Calculated properties

crystal & system & method & remark & result \\
\hline
the gas-phase reaction MoOCl4 + Si(OOH)(OSiH3)3 → Mo(OOSi(OSiH3)3)(OH)Cl4 & second reactant: a molecular model of a hydroperoxide; surface modeled: silica & ωB97X-D3(BJ) & - & S(products) − S(reactants) at 298 K and 1 bar -204.2 J/(mol K); zero-point energy correction to the reaction enthalpy 2.8 kJ/mol \\
wurtzite Al0.67Sc0.33N with Y on 16.7% of the cation sites & (0001) film at +2% biaxial strain, one quasi-random Al24Sc16Y8N48 cell & DFT (LDA) & the same calculation in r2SCAN+rVV10 missed its lab check & electromechanical coupling factor kt² 41.3 % \\